Q: What does r²SCAN give for Hg3TeO6 (Ia-3)?
A: The ρ is 8.76 g/cc, the formation energy with respect to competing phases is -34 meV/atom and the atomization energy per atom is 2.78 eV per atom.

Task: estimate the r2SCAN+rVV10 result for HfHg (P4/mmm).
Answer: ρ 15.45 g/cc, formation energy with respect to competing phases 17 meV/atom, atomization energy per atom 3.84 eV per atom and DOS(E_F) 0.72 per eV per atom

Task: estimate the r²SCAN result for Sc2RhGa (Fm-3m).
Answer: ρ 6.17 g/cc, formation energy with respect to competing phases 61 meV/atom, atomization energy per atom 4.90 eV per atom and DOS(E_F) 0.50 per eV per atom

Q: What does r²SCAN give for Pd11Tl5 (I4/mmm)?
A: The ρ is 13.29 g/cc, the atomization energy per atom is 3.71 eV per atom and the DOS(E_F) is 0.265 per eV per atom.

Q: What does r²SCAN give for LuMg3 (I-43m)?
A: The ρ is 4.21 g/cc, the formation energy with respect to competing phases is 60 meV/atom, the atomization energy per atom is 2.34 eV per atom and the DOS(E_F) is 0.57 per eV per atom.

Task: estimate the r²SCAN result for SrRu6P4 (P-6m2).
Answer: ρ 8.68 g/cc, formation energy with respect to competing phases 83 meV/atom, atomization energy per atom 5.47 eV per atom and DOS(E_F) 0.41 per eV per atom

Q: What does r²SCAN give for Ho2CuAuPb2 (P3m1)?
A: The ρ is 11.97 g/cc and the DOS(E_F) is 0.123 per eV per atom.

Task: estimate the r²SCAN result for Y3ThP4 (C2/m).
Answer: ρ 5.49 g/cc, formation energy with respect to competing phases 2 meV/atom, atomization energy per atom 5.83 eV per atom and DOS(E_F) 0.22 per eV per atom

Task: estimate the r²SCAN result for HgZr2TiS6 (R-3m).
Answer: ρ 4.25 g/cc, formation energy with respect to competing phases 40 meV/atom, atomization energy per atom 4.91 eV per atom and DOS(E_F) 0.10 per eV per atom

Task: estimate the r²SCAN result for NdIr4B4 (P4_2/n).
Answer: ρ 13.63 g/cc, formation energy with respect to competing phases -29 meV/atom and DOS(E_F) 0.26 per eV per atom

Experiment gives UNi5 (F-43m) a density of 11.3 g/cm³.
Q: What does r²SCAN give for UNi5 (P6/mmm) (spin polarisation off)?
A: The ρ is 11.52 g/cc, the atomization energy per atom is 4.95 eV per atom and the DOS(E_F) is 0.948 per eV per atom.

Task: estimate the r2SCAN+rVV10 result for PbTiGeO6 (P312).
Answer: ρ 7.07 g/cc, formation energy with respect to competing phases 45 meV/atom and atomization energy per atom 5.31 eV per atom